Calculated properties

Formula  Space group  Case  Theory  Remark  ¹¹⁵In HFC tensor principal value closest to zero [MHz]  Intermediate-magnitude principal value of the ¹¹⁵In hyperfine tensor [MHz]  A(¹¹⁵In) principal value (largest in magnitude) [MHz]
InGaZnO$_4$ (indium gallium zinc oxide)  P2/m  Zn vacancy defect (Vac$_{Zn}$), Ga and Zn ordered in rows, charge -1, spin 1/2, about Cs symmetry, nucleus: In with 6 O at 2.14 to 2.21 Å, 3.98 Å from the atom with the most spin  hybrid DFT (HSE06)  this charge is never the stable one; the isotropic part lacks core polarization  -13.5  -14.0  -14.4